Calculated properties

We ran HSE06 on BaZnGa in C2/m (remark: doubtful: it relaxed to a cell whose proportions differ from the given one's by over 8%) and found that its volume per atom is 27.3 Å3/atom.

When Zn2CdSSe2 in No. 8 is calculated with PBEsol, the a is 13.35 Å, the b-axis lattice constant is 3.993 Å, the lattice parameter c is 5.707 Å, the mass density is 5.222 g/cc, the average nearest-neighbor distance is 2.399 Å and the average distance from S to its 4 nearest neighbors is 2.389 Å.

When Zn2HgS3 in No. 160 is calculated with LDA, the effective mass of electrons is 0.11 m_0.

We ran MS0 on Al8Ir2RhTi in No. 123 and found that its theoretical band gap is 0.00 eV.

When Co4AgNb in No. 216 is calculated with HSE06 (remark: doubtful), the formation enthalpy is 0.00 eV atom⁻¹.

We ran WC on Hf2OS in No. 194 and found that its formation enthalpy is -1.83 eV atom⁻¹.

When Pt2TaS5Te in No. 8 is calculated with LDA, the density of states within about 0.4 eV of the Fermi energy is 0.294 states/eV per atom.

When Zn2AgBa in No. 160 is calculated with HSE06, the theoretical band gap is 0.00 eV.